Simulation summary

When MoO2Cl2 adsorbed on a full inhibitor layer of benzenethiol (bound by PhSH → C6H5S* + ½ H2; 2.8 per nm²), less one molecule per cell, on clean TiN(100) (surface cell area 1.78 nm²) is calculated with r2SCAN+rVV10 (remark: its electronic state is in doubt), the shortest distance from the molecule's Mo to the surface's N is 2.12 Å, the shortest distance from the molecule's O to the surface's Ti is 1.83 Å, the height of the precursor's Mo above the undisturbed layer's top heavy atom is -1.3 Å and the net Bader charge of the adsorbed molecule is -1.38 e.